Computed values

A H_i-H_i pair in 4H-carborundum (4H polytype, charge -1, spin 1/2, about C1 symmetry, nucleus: H with 3 Si at 1.90 to 1.97 Å and 3 C at 2.00 to 2.12 Å, part of the defect and with the most spin) was studied in r2SCAN on HSE06 geometries (remark: this charge is never the stable one), where its isotropic ¹H hyperfine coupling a equals 995 MHz, its axial ¹H hyperfine coupling b (A∥ = a + 2b) equals -0.98 MHz and its net spin on the atom (in its Voronoi cell) equals 0.441 electrons.